Task: estimate the G0W0@ωB97X-D3(BJ)//ωB97X-D3(BJ) result for gaseous CoBr(CO)3 (name: bromotricarbonylcobalt) (remark: not checked against measurements; a ground state's spin is unsure).
Answer: binding energy of occupied level 1, counted from the highest, with levels of like energy grouped 8.8 eV, binding energy of occupied level 2, counted from the highest, with levels of like energy grouped 9.2 eV, binding energy of occupied level 3, counted from the highest, with levels of like energy grouped 9.4 eV, binding energy of occupied level 4, counted from the highest, with levels of like energy grouped 9.5 eV, binding energy of occupied level 5, counted from the highest, with levels of like energy grouped 9.7 eV and binding energy of occupied level 6, counted from the highest, with levels of like energy grouped 10.5 eV

Task: estimate the G0W0@ωB97X-D3(BJ)//ωB97X-D3(BJ) result for gaseous PdMe2(PMe3) (name: dimethyl(trimethylphosphine)palladium) (remark: not checked against measurements).
Answer: binding energy of occupied level 1, counted from the highest, with levels of like energy grouped 7.5 eV, binding energy of occupied level 2, counted from the highest, with levels of like energy grouped 8.4 eV, binding energy of occupied level 3, counted from the highest, with levels of like energy grouped 8.6 eV, binding energy of occupied level 4, counted from the highest, with levels of like energy grouped 8.9 eV, binding energy of occupied level 5, counted from the highest, with levels of like energy grouped 10.5 eV and binding energy of occupied level 6, counted from the highest, with levels of like energy grouped 11.5 eV

Q: What does G0W0@ωB97X-D3(BJ)//ωB97X-D3(BJ) give for gaseous TeO2F (name: fluorodioxotellurium) (remark: not checked against measurements)?
A: The binding energy of occupied level 1, counted from the highest, with levels of like energy grouped is 11.3 eV, the binding energy of occupied level 2, counted from the highest, with levels of like energy grouped is 11.8 eV, the binding energy of occupied level 3, counted from the highest, with levels of like energy grouped is 12.9 eV, the binding energy of occupied level 4, counted from the highest, with levels of like energy grouped is 13.2 eV, the binding energy of occupied level 5, counted from the highest, with levels of like energy grouped is 13.9 eV and the binding energy of occupied level 6, counted from the highest, with levels of like energy grouped is 14.3 eV.

Task: estimate the G0W0@ωB97X-D3(BJ)//ωB97X-D3(BJ) result for gaseous CH3 (name: methyl radical) (remark: not checked against measurements).
Answer: binding energy of occupied level 1, counted from the highest, with levels of like energy grouped 9.7 eV, binding energy of occupied level 2, counted from the highest, with levels of like energy grouped 15.1 eV, binding energy of occupied level 3, counted from the highest, with levels of like energy grouped 15.4 eV, binding energy of occupied level 4, counted from the highest, with levels of like energy grouped 21.9 eV and binding energy of occupied level 5, counted from the highest, with levels of like energy grouped 23.3 eV

Task: estimate the G0W0@ωB97X-D3(BJ)//ωB97X-D3(BJ) result for gaseous GaMe(dmae) (name: (2-dimethylaminoethoxo)(methyl)gallium) (remark: not checked against measurements).
Answer: binding energy of occupied level 1, counted from the highest, with levels of like energy grouped 6.5 eV, binding energy of occupied level 2, counted from the highest, with levels of like energy grouped 9.1 eV, binding energy of occupied level 3, counted from the highest, with levels of like energy grouped 9.4 eV, binding energy of occupied level 4, counted from the highest, with levels of like energy grouped 9.6 eV, binding energy of occupied level 5, counted from the highest, with levels of like energy grouped 9.9 eV and binding energy of occupied level 6, counted from the highest, with levels of like energy grouped 10.1 eV

Task: estimate the G0W0@ωB97X-D3(BJ)//ωB97X-D3(BJ) result for gaseous Ta(NtBu)(NEt2)2 (name: (tert-butylimido)bis(diethylamido)tantalum) (remark: not checked against measurements).
Answer: binding energy of occupied level 1, counted from the highest, with levels of like energy grouped 6.3 eV, binding energy of occupied level 2, counted from the highest, with levels of like energy grouped 8.0 eV, binding energy of occupied level 3, counted from the highest, with levels of like energy grouped 8.2 eV, binding energy of occupied level 4, counted from the highest, with levels of like energy grouped 8.6 eV, binding energy of occupied level 5, counted from the highest, with levels of like energy grouped 8.8 eV and binding energy of occupied level 6, counted from the highest, with levels of like energy grouped 10.9 eV

Q: What does G0W0@ωB97X-D3(BJ)//ωB97X-D3(BJ) give for gaseous GaMe(OMe) (name: methoxo(methyl)gallium) (remark: not checked against measurements)?
A: The binding energy of occupied level 1, counted from the highest, with levels of like energy grouped is 7.7 eV, the binding energy of occupied level 2, counted from the highest, with levels of like energy grouped is 10.2 eV, the binding energy of occupied level 3, counted from the highest, with levels of like energy grouped is 10.8 eV, the binding energy of occupied level 4, counted from the highest, with levels of like energy grouped is 11.6 eV, the binding energy of occupied level 5, counted from the highest, with levels of like energy grouped is 12.4 eV and the binding energy of occupied level 6, counted from the highest, with levels of like energy grouped is 14.2 eV.

Task: estimate the G0W0@ωB97X-D3(BJ)//ωB97X-D3(BJ) result for gaseous TiOI2 (name: diiodooxotitanium) (remark: not checked against measurements).
Answer: binding energy of occupied level 1, counted from the highest, with levels of like energy grouped 10.0 eV, binding energy of occupied level 2, counted from the highest, with levels of like energy grouped 10.4 eV, binding energy of occupied level 3, counted from the highest, with levels of like energy grouped 10.4 eV, binding energy of occupied level 4, counted from the highest, with levels of like energy grouped 10.5 eV, binding energy of occupied level 5, counted from the highest, with levels of like energy grouped 11.0 eV and binding energy of occupied level 6, counted from the highest, with levels of like energy grouped 11.8 eV

Q: What does G0W0@ωB97X-D3(BJ)//ωB97X-D3(BJ) give for gaseous CF2I (name: difluoroiodomethyl radical) (remark: not checked against measurements)?
A: The binding energy of occupied level 1, counted from the highest, with levels of like energy grouped is 9.4 eV, the binding energy of occupied level 2, counted from the highest, with levels of like energy grouped is 10.7 eV, the binding energy of occupied level 3, counted from the highest, with levels of like energy grouped is 11.2 eV, the binding energy of occupied level 4, counted from the highest, with levels of like energy grouped is 13.8 eV, the binding energy of occupied level 5, counted from the highest, with levels of like energy grouped is 14.5 eV and the binding energy of occupied level 6, counted from the highest, with levels of like energy grouped is 16.1 eV.

Task: estimate the G0W0@ωB97X-D3(BJ)//ωB97X-D3(BJ) result for gaseous PH2(OEt) (name: ethoxyphosphine).
Answer: binding energy of occupied level 1, counted from the highest, with levels of like energy grouped 10.0 eV, binding energy of occupied level 2, counted from the highest, with levels of like energy grouped 11.0 eV, binding energy of occupied level 3, counted from the highest, with levels of like energy grouped 12.2 eV, binding energy of occupied level 4, counted from the highest, with levels of like energy grouped 13.1 eV, binding energy of occupied level 5, counted from the highest, with levels of like energy grouped 14.1 eV and binding energy of occupied level 6, counted from the highest, with levels of like energy grouped 14.4 eV

Task: estimate the G0W0@ωB97X-D3(BJ)//ωB97X-D3(BJ) result for gaseous CF3CH2CH3 (name: 1,1,1-trifluoropropane).
Answer: binding energy of occupied level 1, counted from the highest, with levels of like energy grouped 13.3 eV, binding energy of occupied level 2, counted from the highest, with levels of like energy grouped 13.6 eV, binding energy of occupied level 3, counted from the highest, with levels of like energy grouped 13.9 eV, binding energy of occupied level 4, counted from the highest, with levels of like energy grouped 15.1 eV, binding energy of occupied level 5, counted from the highest, with levels of like energy grouped 15.1 eV and binding energy of occupied level 6, counted from the highest, with levels of like energy grouped 15.4 eV

Q: What does G0W0@ωB97X-D3(BJ)//ωB97X-D3(BJ) give for gaseous GaMeF (name: fluoro(methyl)gallium) (remark: not checked against measurements)?
A: The binding energy of occupied level 1, counted from the highest, with levels of like energy grouped is 8.4 eV, the binding energy of occupied level 2, counted from the highest, with levels of like energy grouped is 11.6 eV, the binding energy of occupied level 3, counted from the highest, with levels of like energy grouped is 12.5 eV, the binding energy of occupied level 4, counted from the highest, with levels of like energy grouped is 13.5 eV, the binding energy of occupied level 5, counted from the highest, with levels of like energy grouped is 13.7 eV and the binding energy of occupied level 6, counted from the highest, with levels of like energy grouped is 14.6 eV.